DFT results

[r2SCAN] calcium nickel phosphide Ca2NiP2 (C2/m): field gradient Vzz (Ni) = -4.09 ×10²¹ V/m², field gradient's asymmetry (Ni) = 0.29, quadrupole coupling size (Ni) = 16.0 MHz, highest NQR line (Ni) = 8.13 MHz
[r2SCAN+rVV10] rubidium vanadium sulfide RbVS2 (C2/c): field gradient Vzz (Rb) = 2.21 ×10²¹ V/m², field gradient's asymmetry (Rb) = 0.31, quadrupole coupling size (Rb) = 7.13 MHz, highest NQR line (Rb) = 3.62 MHz